First-principles data

crystal	system	theory	remark	result
near-interface oxygen vacancy in a-HfO2/a-InGaZn4O7	site in the amorphous HfO2 film, 5.4 Å off interface 1, CN = 3 (Hf)	HSE06	one site in one model; one charge is only metastable; this method missed its lab check; includes rebonding	unrelaxed trap level (0 → +1, initial-state geometry) above the valence band top of amorphous InGaZn4O7 2.52 eV; E_rel (q: 0 → +1, after the vertical transition) 1.00 eV; 1D configuration coordinate offset ΔQ, charge states +1/0 5.6 amu^½ Å
near-interface oxygen vacancy in a-Al2O3/a-InGaZn4O7	site in the amorphous Al2O3 film, 3.0 Å off interface 2, CN = 3 (Al)	HSE06	one site in one model; one charge is only metastable; includes a wider rearrangement of the stack; not converged with the cell's size; a lower structure may be missing; this method missed its lab check; includes rebonding	unrelaxed trap level (+1 → +2, initial-state geometry) above the valence band top of amorphous InGaZn4O7 0.56 eV; E_rel (q: +1 → +2, after the vertical transition) 3.34 eV; 1D configuration coordinate offset ΔQ, charge states +2/+1 16.0 amu^½ Å